Relaxed structures from a DFT study of interstitial H near the interface of amorphous ZrO2 on amorphous Al2O3

They can include metastable forms and reference structures, such as a clean host or a free molecule. Learned potentials proposed many of the starting structures, and made any amorphous part.

A periodic cell (Al52HO158Zr40, charge +1), relaxed in r2SCAN:
251
Lattice="11 0 0 0 11 0 0 0 23.5601" pbc="T T T"
O 0.74 4.531 0.124
Zr 0.04 6.554 0.209
Zr 1.112 9.482 0.346
Zr 4.592 2.236 0.405
O 2.313 0.153 0.499
O 9.642 3.157 0.505
O 3.86 5.369 0.492
O 6.933 7.058 0.531
Zr 8.074 2.028 0.812
Zr 4.431 9.992 1.022
H 7.517 10.848 1.013
O 9.899 8.162 1.068
Zr 7.908 8.647 1.119
O 8.466 10.946 1.264
O 4.356 7.743 1.425
O 1.401 7.636 1.456
O 0.858 1.945 1.643
O 7.488 4.826 1.571
O 6.3 9.814 1.72
Zr 5.395 5.708 1.901
O 4.299 1.027 1.972
O 4.997 3.614 2.006
O 10.218 5.774 2.122
Zr 0.058 3.812 2.188
O 0.604 9.94 2.309
O 6.94 1.578 2.522
O 3.21 9.812 2.643
Zr 2.046 0.595 2.751
Zr 10.699 8.116 3.014
O 1.681 4.346 3.07
O 8.47 8.998 3.109
O 6.769 6.727 3.264
Zr 2.992 7.868 3.264
Zr 8.357 5.322 3.399
O 4.002 6.096 3.393
Zr 5.186 2.324 3.585
O 9.534 3.564 3.578
Zr 7.398 10.774 3.556
O 1.248 7.08 3.99
O 9.101 0.744 4.133
O 3.307 1.547 4.111
O 6.964 3.904 4.191
O 9.418 6.978 4.349
O 6.025 9.515 4.442
O 0.983 0.761 4.464
O 4.437 3.84 4.718
Zr 2.721 4.949 4.661
Zr 7.491 7.936 4.859
O 10.901 8.991 4.936
Zr 8.377 2.494 5.015
O 6.543 1.354 5.058
O 3.458 8.37 5.138
Zr 10.409 10.849 5.508
O 1.818 3.373 5.644
O 7.533 5.968 5.648
O 8.427 9.736 5.598
Zr 2.364 1.387 5.985
Zr 5.859 4.715 5.989
Zr 10.955 7.14 6.003
O 1.626 5.889 6.178
Zr 4.787 9.423 6.172
O 4.187 0.4 6.29
O 10.03 1.95 6.272
O 10.207 5.182 6.271
O 4.165 5.871 6.44
O 6.533 8.296 6.649
O 7.713 3.466 6.688
O 1.315 10.847 6.763
O 4.887 3.235 7.204
Zr 0.74 4.117 7.222
O 1.11 8.076 7.431
Zr 5.751 1.395 7.508
Zr 8.513 5.273 7.527
O 9.352 7.345 7.616
Zr 7.836 9.683 7.578
O 9.934 10.448 7.56
O 7.787 0.805 7.659
Zr 2.884 6.883 7.697
O 1.576 2.312 7.915
O 5.843 10.325 7.946
O 6.442 5.299 7.958
O 3.765 8.728 7.968
Zr 9.561 1.613 8.264
O 10.006 3.743 8.415
Zr 0.757 9.862 8.449
O 1.536 5.448 8.557
O 4.012 1.002 8.883
Zr 5.112 4.228 9.04
O 6.194 2.425 9.253
O 4.108 6.064 9.429
O 0.006 0.73 9.523
O 8.409 9.305 9.501
O 8.607 5.598 9.559
Zr 4.321 10.04 9.558
Zr 2.252 1.78 9.793
O 3.226 3.645 9.766
O 2.205 10.434 9.812
Zr 9.475 7.458 9.909
O 0.074 8.714 10.043
O 8.944 2.181 10.125
O 5.796 8.504 10.173
O 2.301 7.411 10.29
Zr 2.128 5.335 10.506
O 0.83 3.705 10.64
Zr 9.603 4.066 10.63
O 5.835 10.966 10.694
Zr 5.628 1.903 11.144
O 5.594 4.064 11.083
O 10.658 6.07 11.094
Zr 4.492 7.277 11.098
Zr 7.296 9.631 11.2
Zr 10.187 0.852 11.474
O 3.704 1.605 11.455
O 3.684 9.129 11.464
O 8.466 7.855 11.598
Zr 1.567 8.955 11.584
O 1.292 1.434 11.763
O 8.213 0.362 11.945
O 8.249 4.473 12.147
O 3.26 5.916 12.209
O 6.184 6.575 12.221
O 10.18 2.736 12.276
Al 6.526 4.841 12.299
O 10.946 10.104 12.308
Al 0.889 3.174 12.372
Al 2.741 1.221 12.923
Al 10.784 6.288 12.872
O 6.475 2.13 12.963
O 1.146 7.464 13.023
Al 7.57 7.36 13.126
O 0.7 4.793 13.205
O 6.987 9.113 13.175
O 2.115 10.469 13.416
Al 8.116 1.351 13.536
O 2.23 2.904 13.545
O 9.118 6.325 13.694
O 4.258 0.642 13.819
Al 2.759 6.592 13.813
O 9.817 0.749 13.866
O 6.623 4.628 14.061
O 3.568 8.19 14.135
Al 0.317 10.677 14.074
Al 8.411 4.568 14.159
Al 5.624 1.532 14.421
Al 3.591 10.018 14.438
O 8.651 2.835 14.469
O 7.03 0.472 14.734
O 4.385 5.861 14.666
Al 1.529 4.091 14.84
Al 6.859 9.699 14.849
O 6.781 7.331 14.91
O 0.857 1.205 15.071
Al 10.226 2.132 15.097
Al 4.915 7.534 15.182
Al 5.399 4.609 15.317
O 1.945 5.838 15.256
O 5.187 9.498 15.449
O 10.812 9.659 15.43
O 10.832 3.847 15.493
O 5.226 2.804 15.595
O 8.225 9.189 15.849
O 8.42 5.217 15.977
O 3.075 10.81 15.961
Al 8.2 7.321 16.088
Al 2.175 1.337 16.227
O 2.385 3.193 16.167
O 9.969 7.089 16.396
O 9.649 1.238 16.515
Al 10.232 5.195 16.616
Al 9.318 10.436 16.564
Al 0.034 8.467 16.715
O 4.299 7.357 16.842
Al 2.247 6.267 16.994
O 5.838 4.894 17.068
Al 4.328 10.305 17.198
Al 5.499 2.397 17.366
O 1.608 7.932 17.358
O 5.301 0.719 17.534
Al 7.625 4.681 17.522
O 7.24 2.862 17.59
O 0.694 5.529 17.561
O 7.347 7.159 17.672
O 8.014 0.011 17.809
Al 8.53 1.683 17.769
O 2.42 1.544 17.939
O 10.318 9.697 17.857
Al 2.487 3.388 17.958
Al 5.598 7.617 17.983
O 9.552 4.37 18.112
O 3.152 5.181 18.08
O 5.513 9.333 18.21
O 2.948 10.078 18.407
O 4.351 3.155 18.576
Al 4.855 4.975 18.613
Al 2.095 8.672 18.892
Al 6.849 10.277 18.863
O 1.119 3.561 19.136
Al 0.115 5.077 19.235
O 7.601 5.143 19.273
O 5.282 6.577 19.337
Al 2.616 0.515 19.447
O 9.165 2.034 19.351
Al 8.021 6.993 19.438
Al 10.619 10.368 19.484
O 9.748 6.858 19.663
O 7.675 8.894 19.662
O 0.79 0.627 19.754
Al 8.786 3.832 19.767
O 0.653 8.992 19.883
O 3.015 7.922 20.175
O 6.676 0.432 20.28
O 1.09 6.227 20.256
Al 0.91 2.309 20.371
O 5.287 4.421 20.413
O 2.669 2.008 20.476
Al 3.901 3.214 20.561
Al 8.247 1.27 20.736
O 10.219 4.24 20.739
Al 10.989 7.561 20.65
O 9.403 10.764 20.694
O 3.693 10.658 20.767
O 7.774 3.019 21.001
Al 2.679 6.319 21.023
Al 5.759 6.076 21.096
O 7.263 7.013 21.14
Al 3.938 8.916 21.343
Al 5.24 0.299 21.427
O 2.947 4.543 21.358
Al 7.223 8.746 21.361
O 4.995 2.219 21.58
O 5.626 9.386 21.655
Al 6.308 3.461 21.751
O 4.375 6.947 21.885
O 0.4 2.411 22.095
O 0.071 8.087 22.362
O 8.39 1.084 22.542
Al 10.359 3.888 22.533
O 6.423 5.054 22.482
Al 9.393 10.641 22.471
O 8.259 9.28 22.695
O 2.028 6.414 22.753
O 9.41 5.521 22.937
O 3.145 8.901 23.047
Al 2.501 4.562 23.126
O 10.976 10.962 23.142
O 5.114 0.354 23.221
O 2.731 2.785 23.439
Al 1.229 1.533 23.468
O 6.521 2.769 23.457
Al 7.737 5.589 23.505
Al 3.536 7.1 23.512

A periodic cell (Al52HO158Zr40, net moment 1 μB), relaxed in r2SCAN:
251
Lattice="11 0 0 0 11 0 0 0 23.5601" pbc="T T T"
Al 3.255 7.099 0.017
O 0.694 4.487 0.123
Zr 0.013 6.522 0.129
Zr 4.612 2.279 0.406
Zr 1.125 9.378 0.406
O 9.619 3.072 0.521
O 3.714 5.387 0.502
O 7.099 7.253 0.519
O 2.322 0.116 0.61
Zr 8.126 1.802 0.824
Zr 4.152 9.965 0.965
O 10.119 8.286 1.067
Zr 8.111 8.868 1.054
H 6.395 10.694 1.112
O 1.65 7.398 1.238
O 4.306 7.814 1.359
O 8.529 10.904 1.409
O 7.409 4.966 1.596
O 6.229 9.898 1.644
O 0.854 1.915 1.679
Zr 5.268 5.792 1.904
O 4.25 1.172 1.986
O 5.002 3.698 1.98
O 10.177 5.845 2.115
Zr 0.004 3.788 2.161
O 0.931 9.608 2.511
O 6.903 1.559 2.553
Zr 2.143 0.624 2.824
O 3.472 9.989 2.882
O 1.603 4.308 3.08
Zr 2.835 8.042 3.122
Zr 10.626 7.968 3.092
O 8.43 8.908 3.106
O 3.841 6.215 3.316
Zr 8.26 5.309 3.385
O 6.592 6.665 3.39
Zr 7.434 10.779 3.544
Zr 5.175 2.414 3.576
O 9.48 3.582 3.57
O 1.197 6.996 3.929
O 9.105 0.75 4.172
O 3.306 1.666 4.162
O 6.933 3.883 4.22
O 9.336 6.931 4.407
O 6.022 9.525 4.41
O 0.999 0.752 4.491
O 4.399 4.001 4.632
Zr 2.624 5.088 4.595
Zr 7.41 7.919 4.863
Zr 8.359 2.501 5.043
O 10.84 8.939 4.99
O 6.516 1.384 5.109
O 3.358 8.403 5.104
Zr 10.416 10.832 5.528
O 8.393 9.733 5.596
O 1.826 3.44 5.661
O 7.481 5.957 5.717
Zr 2.341 1.442 6.013
Zr 5.776 4.77 5.982
Zr 10.855 7.147 6.099
Zr 4.705 9.425 6.086
O 1.562 5.942 6.199
O 4.141 0.408 6.263
O 10.036 1.961 6.288
O 10.155 5.166 6.3
O 4.123 5.931 6.455
O 6.464 8.305 6.639
O 7.693 3.437 6.73
O 1.291 10.872 6.792
O 4.832 3.242 7.156
Zr 0.717 4.134 7.213
Zr 5.739 1.402 7.421
Zr 8.452 5.234 7.546
O 1.056 8.093 7.481
O 7.767 0.805 7.64
O 9.324 7.337 7.64
Zr 7.78 9.69 7.559
O 9.905 10.446 7.564
Zr 2.838 6.912 7.709
O 1.551 2.334 7.919
O 5.803 10.354 7.915
O 6.389 5.288 7.984
O 3.727 8.754 7.95
Zr 9.527 1.618 8.261
O 9.98 3.733 8.436
Zr 0.728 9.882 8.463
O 1.5 5.454 8.567
O 3.952 1.006 8.848
Zr 5.059 4.203 9.022
O 6.145 2.41 9.21
O 4.073 6.056 9.425
O 10.983 0.744 9.523
O 8.378 9.298 9.484
Zr 4.299 10.054 9.52
O 8.582 5.595 9.573
Zr 2.236 1.78 9.783
O 3.186 3.65 9.786
O 2.181 10.434 9.833
Zr 9.457 7.459 9.906
O 8.905 2.174 10.134
O 5.781 8.503 10.143
O 0.044 8.726 10.061
O 2.281 7.421 10.275
Zr 2.091 5.346 10.51
O 0.798 3.707 10.639
Zr 9.594 4.058 10.618
O 5.825 10.965 10.662
Zr 5.637 1.898 11.121
O 5.593 4.054 11.061
O 10.655 6.074 11.085
Zr 4.481 7.276 11.071
Zr 7.271 9.622 11.181
O 3.713 1.601 11.442
Zr 10.171 0.848 11.47
O 3.68 9.125 11.452
O 8.453 7.859 11.595
Zr 1.562 8.961 11.574
O 1.286 1.435 11.756
O 8.2 0.347 11.941
O 8.242 4.466 12.144
O 3.253 5.924 12.199
O 6.175 6.574 12.201
O 10.167 2.726 12.276
Al 6.519 4.841 12.275
O 10.939 10.108 12.303
Al 0.876 3.168 12.365
Al 2.742 1.22 12.904
Al 10.78 6.287 12.863
O 6.469 2.122 12.953
O 1.141 7.462 13.02
Al 7.556 7.357 13.118
O 0.695 4.789 13.19
O 6.961 9.107 13.164
O 2.112 10.468 13.392
Al 8.105 1.345 13.526
O 2.223 2.896 13.535
O 9.114 6.323 13.68
O 4.249 0.64 13.817
Al 2.758 6.593 13.803
O 9.809 0.742 13.86
O 6.62 4.636 14.039
Al 8.406 4.559 14.131
O 3.561 8.19 14.136
Al 0.317 10.675 14.059
Al 5.617 1.53 14.416
Al 3.58 10.011 14.42
O 8.639 2.827 14.463
O 7.025 0.467 14.725
O 4.387 5.872 14.663
Al 1.531 4.074 14.831
Al 6.858 9.695 14.838
O 6.78 7.322 14.901
O 0.851 1.192 15.072
Al 10.217 2.118 15.088
O 1.953 5.816 15.238
Al 4.916 7.539 15.183
Al 5.406 4.623 15.302
O 5.187 9.493 15.44
O 10.812 9.635 15.392
O 10.829 3.827 15.465
O 5.214 2.829 15.555
O 8.228 9.175 15.826
O 3.049 10.773 15.942
O 8.423 5.205 15.957
Al 8.201 7.304 16.081
Al 2.183 1.316 16.219
O 2.384 3.175 16.162
O 9.977 7.069 16.374
O 9.633 1.215 16.501
Al 9.321 10.413 16.543
Al 10.234 5.173 16.591
Al 0.05 8.444 16.673
O 4.325 7.369 16.849
Al 2.248 6.227 16.98
O 5.853 4.883 17.055
Al 4.349 10.286 17.158
Al 5.492 2.407 17.319
O 1.619 7.899 17.312
O 5.273 0.737 17.4
O 7.237 2.834 17.53
Al 7.642 4.639 17.495
O 0.709 5.471 17.518
O 7.355 7.158 17.668
Al 8.504 1.647 17.752
O 10.347 9.681 17.814
O 8.02 10.966 17.813
O 2.466 1.525 17.927
Al 2.514 3.367 17.956
Al 5.614 7.625 17.998
O 9.564 4.341 18.085
O 3.184 5.162 18.064
O 5.55 9.35 18.206
O 2.975 10.051 18.374
O 4.391 3.148 18.58
Al 4.897 4.969 18.623
Al 2.129 8.634 18.844
Al 6.91 10.213 18.913
O 1.14 3.517 19.128
Al 0.127 5.026 19.197
O 7.603 5.098 19.238
O 9.117 2.042 19.326
Al 2.676 0.482 19.432
O 5.32 6.569 19.351
Al 8.004 6.935 19.444
Al 10.689 10.352 19.423
O 9.738 6.812 19.613
O 0.851 0.606 19.736
O 7.687 8.824 19.704
Al 8.797 3.823 19.769
O 0.685 8.957 19.832
O 1.125 6.219 20.114
O 3.068 7.877 20.094
O 6.698 0.406 20.285
Al 0.982 2.28 20.385
O 5.341 4.411 20.436
O 2.736 1.973 20.462
Al 3.97 3.183 20.555
Al 10.998 7.513 20.569
O 9.458 10.778 20.587
Al 8.259 1.263 20.728
O 10.236 4.239 20.728
O 3.749 10.615 20.734
Al 2.689 6.278 20.949
O 7.832 3.03 21.064
Al 5.709 6.062 21.163
O 7.264 6.935 21.173
O 2.969 4.495 21.304
Al 3.96 8.845 21.316
Al 7.247 8.674 21.41
Al 5.263 0.26 21.456
O 5.054 2.205 21.592
O 5.653 9.341 21.674
Al 6.363 3.453 21.834
O 4.305 6.928 21.904
O 0.407 2.387 22.084
O 10.98 8.002 22.273
Al 9.544 10.625 22.34
O 8.46 1 22.507
Al 10.305 3.829 22.536
O 6.344 5.059 22.591
O 1.917 6.312 22.59
O 8.398 9.292 22.599
O 9.36 5.456 22.949
O 3.02 8.878 22.906
Al 2.45 4.521 23.069
O 0.069 10.961 23.125
O 5.086 0.339 23.249
O 2.72 2.749 23.408
Al 1.22 1.492 23.499
O 6.582 2.696 23.497
Al 7.701 5.684 23.53

A periodic cell (Al52HO158Zr40, net moment 1 μB), relaxed in r2SCAN:
251
Lattice="11 0 0 0 11 0 0 0 23.5601" pbc="T T T"
H 6.094 0.022 0.013
Al 3.278 7.106 0.028
O 0.708 4.51 0.126
Zr 0.011 6.553 0.138
Zr 1.179 9.393 0.411
Zr 4.627 2.413 0.503
O 9.638 3.087 0.513
O 3.743 5.392 0.501
O 7.062 7.208 0.536
O 2.385 0.129 0.616
Zr 8.155 1.82 0.848
O 10.114 8.296 1.073
Zr 8.004 8.878 1.064
Zr 4.252 9.947 1.09
O 1.676 7.418 1.224
O 4.33 7.803 1.393
O 8.581 10.948 1.438
O 7.426 4.949 1.617
O 6.267 9.86 1.614
O 0.864 1.919 1.676
Zr 5.311 5.863 1.925
O 4.353 1.175 1.973
O 5.002 3.74 2.017
O 10.186 5.843 2.122
Zr 10.999 3.804 2.165
O 0.966 9.626 2.498
O 6.957 1.668 2.594
Zr 2.105 0.618 2.831
O 3.499 10.016 2.944
O 1.611 4.312 3.065
Zr 2.828 8.047 3.14
Zr 10.608 7.984 3.084
O 8.436 8.931 3.11
O 3.851 6.231 3.335
Zr 8.263 5.312 3.42
O 6.611 6.682 3.392
Zr 7.348 10.786 3.358
Zr 5.164 2.444 3.644
O 9.466 3.554 3.567
O 1.204 6.988 3.895
O 3.273 1.678 4.136
O 8.965 0.645 4.284
O 6.923 3.92 4.254
O 9.346 6.942 4.409
O 0.951 0.746 4.479
O 6.068 9.601 4.456
Zr 2.601 5.114 4.587
O 4.377 4.019 4.661
Zr 7.424 7.955 4.899
O 10.911 8.945 4.964
Zr 8.322 2.476 5.05
O 3.36 8.409 5.118
O 6.396 1.489 5.166
O 1.799 3.461 5.645
Zr 10.386 10.797 5.562
O 7.488 5.984 5.738
O 8.532 9.509 5.748
Zr 2.296 1.455 6.001
Zr 5.768 4.809 6.004
Zr 10.836 7.169 6.116
Zr 4.686 9.452 6.103
O 1.55 5.973 6.2
O 4.091 0.433 6.277
O 10.031 1.961 6.278
O 10.154 5.175 6.296
O 4.119 5.962 6.469
O 7.715 3.438 6.744
O 6.418 8.323 6.655
O 1.268 10.881 6.793
O 4.823 3.283 7.178
Zr 0.717 4.153 7.213
Zr 5.716 1.429 7.406
O 1.046 8.119 7.489
O 7.755 0.805 7.585
Zr 8.463 5.231 7.565
Zr 7.755 9.691 7.603
O 9.903 10.484 7.619
Zr 2.829 6.937 7.715
O 9.359 7.292 7.7
O 1.572 2.354 7.909
O 5.777 10.384 7.921
O 6.397 5.305 7.995
O 3.709 8.783 7.963
Zr 9.511 1.631 8.249
O 9.993 3.742 8.442
Zr 0.732 9.904 8.485
O 1.508 5.467 8.571
O 3.953 1.028 8.871
Zr 5.065 4.223 9.037
O 6.151 2.424 9.207
O 4.077 6.075 9.432
O 0.004 0.79 9.526
O 8.379 9.289 9.501
Zr 4.3 10.075 9.533
O 8.574 5.581 9.602
Zr 2.234 1.8 9.79
O 3.191 3.668 9.804
Zr 9.471 7.449 9.923
O 2.183 10.45 9.854
O 8.897 2.177 10.133
O 5.786 8.515 10.146
O 0.044 8.742 10.074
O 2.281 7.434 10.281
Zr 2.093 5.358 10.516
O 0.804 3.713 10.646
Zr 9.596 4.053 10.627
O 5.84 10.973 10.672
Zr 5.639 1.908 11.114
O 5.602 4.063 11.072
O 10.668 6.079 11.095
Zr 4.489 7.286 11.076
Zr 7.277 9.624 11.2
Zr 10.186 0.85 11.468
O 3.718 1.608 11.45
O 3.688 9.133 11.463
O 8.461 7.863 11.612
Zr 1.571 8.969 11.583
O 1.293 1.442 11.77
O 8.22 0.341 11.949
O 8.253 4.471 12.162
O 3.259 5.936 12.204
O 6.182 6.58 12.211
O 10.172 2.724 12.281
Al 6.53 4.847 12.285
O 10.95 10.116 12.312
Al 0.883 3.173 12.372
Al 2.751 1.227 12.912
O 6.483 2.12 12.947
Al 10.787 6.294 12.874
O 1.149 7.469 13.031
Al 7.564 7.36 13.13
O 0.699 4.793 13.198
O 6.961 9.11 13.178
O 2.124 10.47 13.4
Al 8.121 1.347 13.529
O 2.236 2.909 13.538
O 9.123 6.329 13.695
O 4.258 0.645 13.825
Al 2.766 6.601 13.808
O 9.818 0.741 13.875
O 6.628 4.635 14.049
Al 8.415 4.56 14.138
O 3.574 8.194 14.146
Al 0.331 10.681 14.064
Al 5.631 1.536 14.411
Al 3.592 10.016 14.427
O 8.651 2.829 14.472
O 7.037 0.472 14.73
O 4.396 5.872 14.67
Al 1.544 4.081 14.833
O 6.79 7.321 14.913
Al 6.87 9.702 14.85
O 0.871 1.199 15.066
Al 10.232 2.124 15.09
O 1.963 5.824 15.243
Al 4.928 7.539 15.189
Al 5.414 4.62 15.31
O 10.831 9.642 15.403
O 10.845 3.831 15.472
O 5.2 9.497 15.454
O 5.231 2.823 15.566
O 8.246 9.176 15.828
O 8.437 5.207 15.965
O 3.067 10.779 15.952
Al 8.217 7.304 16.083
Al 2.198 1.323 16.218
O 2.4 3.181 16.163
O 9.992 7.073 16.382
O 9.669 1.223 16.51
Al 9.35 10.419 16.535
Al 10.249 5.176 16.596
Al 0.066 8.447 16.684
O 4.332 7.366 16.855
Al 2.266 6.234 16.984
O 5.867 4.88 17.063
Al 4.366 10.286 17.166
Al 5.512 2.401 17.329
O 1.637 7.905 17.323
O 5.293 0.731 17.434
O 7.257 2.833 17.544
Al 7.657 4.64 17.503
O 0.723 5.48 17.521
O 7.369 7.151 17.673
Al 8.534 1.653 17.755
O 10.359 9.684 17.822
O 8.046 10.973 17.793
O 2.469 1.531 17.927
Al 2.523 3.372 17.956
Al 5.626 7.613 18.001
O 9.58 4.34 18.09
O 3.197 5.162 18.065
O 5.57 9.339 18.209
O 2.995 10.059 18.387
O 4.4 3.145 18.582
Al 4.906 4.962 18.626
Al 2.149 8.64 18.855
Al 6.942 10.207 18.882
O 1.15 3.528 19.129
Al 0.142 5.041 19.201
O 7.623 5.096 19.248
O 9.155 2.035 19.333
Al 2.67 0.493 19.43
O 5.324 6.56 19.354
Al 8.033 6.932 19.44
Al 10.697 10.353 19.434
O 9.768 6.8 19.616
O 0.852 0.616 19.738
O 7.739 8.833 19.685
Al 8.819 3.818 19.773
O 0.702 8.964 19.835
O 1.153 6.228 20.115
O 3.087 7.896 20.115
O 6.735 0.42 20.239
Al 0.982 2.292 20.387
O 5.355 4.402 20.44
O 2.736 1.983 20.463
Al 3.974 3.187 20.559
Al 0.023 7.519 20.574
O 9.48 10.772 20.62
Al 8.296 1.255 20.735
O 10.256 4.239 20.733
O 3.742 10.633 20.753
Al 2.714 6.29 20.956
O 7.852 3.015 21.062
Al 5.734 6.057 21.164
O 7.277 6.948 21.158
Al 5.286 0.286 21.341
O 2.987 4.505 21.311
Al 3.985 8.853 21.339
Al 7.277 8.684 21.383
O 5.063 2.183 21.571
O 5.685 9.373 21.614
Al 6.377 3.432 21.822
O 4.34 6.938 21.912
O 0.43 2.394 22.095
O 10.996 8.023 22.273
Al 9.555 10.613 22.38
O 8.451 0.984 22.523
Al 10.335 3.845 22.541
O 6.381 5.039 22.577
O 1.939 6.334 22.591
O 8.383 9.291 22.617
O 3.089 8.896 22.948
O 9.374 5.469 22.952
Al 2.46 4.546 23.074
O 0.097 10.962 23.137
O 5.248 0.33 23.2
O 2.742 2.771 23.425
Al 1.253 1.497 23.504
O 6.582 2.678 23.497
Al 7.716 5.657 23.551
